Calculations on interstitial S inside the layer in free-standing monolayer MoS2 (2H) under 4% biaxial tension with r²SCAN+rVV10 (remark: the same atoms are lower as another defect; not checked against measurements) yield a ΔHf for q = 0 with α-S as the reservoir of 4.35 eV, a formation energy in charge state 0 with the chemical potentials at the Mo-rich limit of 5.67 eV and a formation energy in charge state 0 with the chemical potentials at the S-rich limit of 4.35 eV.
With HSE, we obtain for Ti interstitial inside the layer of free-standing monolayer 2H-WSe2 (remark: the same atoms are lower as another defect; not checked against measurements) a neutral formation energy referenced to hcp Ti of 3.15 eV.